Calculated properties

Ba3PtPd4Au4 (space group C2/m), 1 + 1 superlattice
functional: HSE06 hybrid DFT
N(E) within ~0.4 eV of E<sub>F</sub>: 0.253 states/eV per atom

yttrium silicide YSi<sub>3</sub> (space group #63)
functional: AM05
N(E) within ~0.4 eV of E<sub>F</sub>: 0.347 states/eV per atom

Ta-Co compound Ta<sub>2</sub>Co (space group #140)
functional: HSE06 hybrid DFT
N(E) within ~0.4 eV of E<sub>F</sub>: 0.656 states/eV per atom

Ti-Cd-Au compound Ti<sub>4</sub>CdAu (space group #59), 2 + 2 superlattice
functional: HSE06 hybrid DFT
N(E) within ~0.4 eV of E<sub>F</sub>: 0.574 states/eV per atom